Calculated properties

| formula | system | theory | remark | result |
|---|---|---|---|---|
| Mo(110)/wz-Al0.67Sc0.33N(0001)/Mo(110) heterostructure under short-circuit conditions | 8 cation planes thick, ordered alloy with zigzag chains of the rarer cation, bcc Mo strained to fit the film, single domain, with Ti in place of the metal of the electrode's first plane at its top interface, polarized away from the top interface | PBEsol on r²SCAN+rVV10 geometries | the same calculation in HSE06 missed its lab check | n-type Schottky barrier with polarisation pointing away from the interface 0.36 eV; Φn (P pointing toward the interface) 1.22 eV; hole Schottky barrier height with polarization pointing away from the interface 2.52 eV; p-type SBH (polarization into the interface) 1.67 eV |
| short-circuited Ru(0001)/HfO2(111)/Ru(0001) capacitor with a polar Pca2_1 film | 6 cation planes thick, hcp Ru strained to fit the film, abrupt single-domain model, polarization counted from cubic fluorite, with 1 O added for each outermost cation at its top interface, polarized away from the top interface | LDA on r²SCAN+rVV10 geometries | the same calculation in HSE06 missed its lab check | n-type Schottky barrier with polarisation pointing away from the interface 2.50 eV; Φn (P pointing toward the interface) 1.94 eV; hole Schottky barrier height with polarization pointing away from the interface 1.71 eV; p-type SBH (polarization into the interface) 2.27 eV |
| polar Pca2_1 Hf0.5Zr0.5O2(001) slab between the Ti faces of two TiN(111) electrodes shorted together | 8 cation planes across the film, ordered alloy, misfit taken up by straining the rock-salt TiN, abrupt single-domain approximation, P measured from cubic fluorite, 1/2 H inserted per terminal cation at the top interface, upward polarization | PBEsol on r²SCAN+rVV10 geometries | the same calculation in HSE06 missed its lab check | n-type Schottky barrier with polarisation pointing away from the interface 0.83 eV; Φn (P pointing toward the interface) 1.27 eV; hole Schottky barrier height with polarization pointing away from the interface 3.23 eV; p-type SBH (polarization into the interface) 2.78 eV |
| short-circuited Mo(110)/Hf0.5Zr0.5O2(001)/Mo(110) capacitor with a polar Pca2_1 film | 8-cation-layer film, cation-ordered, strained bcc Mo electrodes matching the film, abrupt single domain, cubic fluorite taken as zero polarization, W in place of Mo in the top electrode's first plane, the top interface at the head of P | PBEsol on r²SCAN+rVV10 geometries | the same calculation in HSE06 missed its lab check | n-type Schottky barrier with polarisation pointing away from the interface 1.32 eV; Φn (P pointing toward the interface) 1.73 eV; hole Schottky barrier height with polarization pointing away from the interface 2.73 eV; p-type SBH (polarization into the interface) 2.32 eV |
| a shorted capacitor of wurtzite Ga0.67Sc0.33N (0001) between C-ended TaC(111) electrodes | 8 cation planes thick, ordered alloy with zigzag chains of the rarer cation, rock-salt TaC strained to fit the film, abrupt single-domain model | PBEsol with a finer k-mesh on r²SCAN+rVV10 geometries | the same calculation in HSE06 missed its lab check | n-type Schottky barrier with polarisation pointing away from the interface 1.58 eV; Φn (P pointing toward the interface) 1.88 eV; hole Schottky barrier height with polarization pointing away from the interface 1.48 eV; p-type SBH (polarization into the interface) 1.19 eV |
| metal-ferroelectric-metal stack of (111)-oriented Pca2_1 Hf0.5Zr0.5O2 and Ir(111) electrodes at zero bias | 6 cation planes thick, ordered alloy, fcc Ir strained to fit the film, abrupt single-domain model, polarization counted from cubic fluorite, with 1/2 H added for each outermost cation at its top interface, polarized toward the top interface | TASK on r²SCAN+rVV10 geometries | the same calculation in HSE06 missed its lab check | n-type Schottky barrier with polarisation pointing away from the interface 2.53 eV; Φn (P pointing toward the interface) 2.44 eV; hole Schottky barrier height with polarization pointing away from the interface 2.80 eV; p-type SBH (polarization into the interface) 2.90 eV |
| a shorted capacitor of wurtzite Al0.67Sc0.33N (0001) between Pt(111) electrodes | 8 cation planes thick, ordered alloy with zigzag chains of the rarer cation, fcc Pt strained to fit the film, abrupt single-domain model, with Ru in place of the metal of the electrode's first plane at its top interface, polarized away from the top interface | PBEsol with a finer k-mesh on r²SCAN+rVV10 geometries | the same calculation in HSE06 missed its lab check; an electrode reconstructed | n-type Schottky barrier with polarisation pointing away from the interface 1.32 eV; Φn (P pointing toward the interface) 1.90 eV; hole Schottky barrier height with polarization pointing away from the interface 1.56 eV; p-type SBH (polarization into the interface) 0.98 eV |
| metal–ferroelectric–metal stack (P4mm PbTiO3 (001) film, VN (001) electrodes, short-circuited) | 16 cation planes thick, ending in TiO2 below and PbO above, rock-salt VN strained to fit the film, abrupt single-domain model, polarized away from the top interface | spin-polarized r²SCAN+rVV10 on geometries relaxed without spin | the same calculation in HSE06 missed its lab check; the electrode is strained by up to 5.3%; sensitive to the k-mesh; carriers spilled into the film in r2SCAN+rVV10, so barriers and fields reflect a pinned band edge, not the interface | n-type Schottky barrier with polarisation pointing away from the interface -0.16 eV; Φn (P pointing toward the interface) -0.20 eV; hole Schottky barrier height with polarization pointing away from the interface 2.17 eV; p-type SBH (polarization into the interface) 2.21 eV |
| shorted capacitor of tetragonal (P42/nmc) Hf0.5Zr0.5O2 (100) between O-ended IrO2(100) electrodes | 8 cation planes thick, ordered alloy, clamped to the polar phase's lattice, pseudocubic indices, fourfold axis in the plane along the polar phase's long axis, rutile IrO2 strained to fit the film, abrupt single-domain model | PBEsol on r²SCAN+rVV10 geometries | the same calculation in HSE06 missed its lab check; an electrode reconstructed | Schottky barrier for electrons, averaged over the two electrodes 2.21 eV; p-type SBH (average of both contacts) 1.92 eV |
| wurtzite Ga0.67Sc0.33N(0001) film sandwiched between N-terminated VN(111) electrodes under short-circuit conditions | 8-cation-plane alloy slab with ordered zigzag chains of the minor cation, VN in the NaCl structure epitaxially strained to the slab, atomically abrupt contacts, no domain walls | PBEsol with a finer k-mesh on r²SCAN+rVV10 geometries | the same calculation in HSE06 missed its lab check; an electrode reconstructed | n-type Schottky barrier with polarisation pointing away from the interface 2.27 eV; Φn (P pointing toward the interface) 1.93 eV; hole Schottky barrier height with polarization pointing away from the interface 0.74 eV; p-type SBH (polarization into the interface) 1.08 eV |
| a shorted capacitor of wurtzite ZnO (0001) between MoSi2(110) electrodes | 8 cation planes thick, tetragonal MoSi2 strained to fit the film, abrupt single-domain model | PBEsol on r²SCAN+rVV10 geometries | the same calculation in HSE06 missed its lab check; the electrode is strained by up to 5.6%; carriers spilled into the film in r2SCAN+rVV10, so barriers and fields reflect a pinned band edge, not the interface | n-type Schottky barrier with polarisation pointing away from the interface -0.81 eV; Φn (P pointing toward the interface) -0.11 eV; hole Schottky barrier height with polarization pointing away from the interface 1.52 eV; p-type SBH (polarization into the interface) 0.82 eV |
| a shorted capacitor of polar (Pca21) HfO2 (001) between W(110) electrodes | 8 cation planes thick, bcc W strained to fit the film, abrupt single-domain model, polarization counted from cubic fluorite, with 1 O removed for each outermost cation at its top interface, polarized away from the top interface | HSE06 band edges on the r²SCAN+rVV10 line-up | this method missed its lab check | n-type Schottky barrier with polarisation pointing away from the interface 2.14 eV; Φn (P pointing toward the interface) 2.80 eV; hole Schottky barrier height with polarization pointing away from the interface 4.03 eV; p-type SBH (polarization into the interface) 3.37 eV |
| short-circuited Mo(110)/ZrO2(001)/Mo(110) capacitor with a polar Pca2_1 film | 8 cation planes thick, bcc Mo strained to fit the film, abrupt single-domain model, polarization counted from cubic fluorite, with 1/2 H added for each outermost cation at its top interface, polarized away from the top interface | r²SCAN+rVV10 | the same calculation in HSE06 missed its lab check | n-type Schottky barrier with polarisation pointing away from the interface 1.56 eV; Φn (P pointing toward the interface) 1.40 eV; hole Schottky barrier height with polarization pointing away from the interface 2.85 eV; p-type SBH (polarization into the interface) 3.01 eV |
| wurtzite Ga0.67Sc0.33N(0001) film sandwiched between Hf-terminated HfN(111) electrodes under short-circuit conditions | 8 cation layers thick, ordered alloy with zigzag minority-cation chains, rock-salt HfN strained to match the film, single domain | PBEsol with a finer k-mesh on r²SCAN+rVV10 geometries | the same calculation in HSE06 missed its lab check; an interface reacted; sensitive to the k-mesh | n-type Schottky barrier with polarisation pointing away from the interface 1.18 eV; Φn (P pointing toward the interface) 0.84 eV; hole Schottky barrier height with polarization pointing away from the interface 1.82 eV; p-type SBH (polarization into the interface) 2.16 eV |
| Pd(001)/wz-AlN(0001)/Pd(001) heterostructure under short-circuit conditions | idealized single-domain stack with sharp interfaces, film of 8 cation planes, its in-plane lattice imposed on cubic close-packed Pd | HSE06 band edges on the r²SCAN+rVV10 line-up | this method missed its lab check | n-type Schottky barrier with polarisation pointing away from the interface 3.71 eV; Φn (P pointing toward the interface) 3.25 eV; hole Schottky barrier height with polarization pointing away from the interface 1.94 eV; p-type SBH (polarization into the interface) 2.41 eV |
| shorted PbTiO3 FeCAP (P4mm phase, (001) orientation) with NbO2-terminated SrNbO3(001) on both sides | 17 cation planes thick, ending in PbO, cubic perovskite SrNbO3 strained to fit the film, started as one domain, polarity named as it started | RPBE on r²SCAN+rVV10 geometries | the same calculation in HSE06 missed its lab check; the film split into two opposed domains, so its polarization and field are only means; the relaxation didn't fully converge; sensitive to the k-mesh; sensitive to spin; carriers spilled into the film in r2SCAN+rVV10, so barriers and fields reflect a pinned band edge, not the interface; rough, as the potential in the film isn't linear | n-type Schottky barrier with polarisation pointing away from the interface -0.53 eV; Φn (P pointing toward the interface) -0.68 eV; hole Schottky barrier height with polarization pointing away from the interface 2.13 eV; p-type SBH (polarization into the interface) 2.29 eV |
| a shorted capacitor of monoclinic (P21/c) Hf0.5Zr0.5O2 (001) between RuAl(110) electrodes | 8 cation planes thick, ordered alloy, clamped to the polar phase's lattice, twofold axis a along the polar phase's long axis, CsCl-type RuAl strained to fit the film, abrupt single-domain model | PBEsol on r²SCAN+rVV10 geometries | the same calculation in HSE06 missed its lab check | Schottky barrier for electrons, averaged over the two electrodes 1.05 eV; p-type SBH (average of both contacts) 2.75 eV |
| metal-ferroelectric-metal stack of (111)-oriented Pca2_1 ZrO2 and Au(111) electrodes at zero bias | single-domain slab with 6 cation planes, fcc gold strained to fit it, atomically abrupt interfaces, polarization measured from the cubic fluorite structure | TASK on r²SCAN+rVV10 geometries | the same calculation in HSE06 missed its lab check; the electrode is strained by up to 6.8%; an electrode reconstructed | n-type Schottky barrier with polarisation pointing away from the interface 2.61 eV; Φn (P pointing toward the interface) 2.21 eV; hole Schottky barrier height with polarization pointing away from the interface 2.51 eV; p-type SBH (polarization into the interface) 2.91 eV |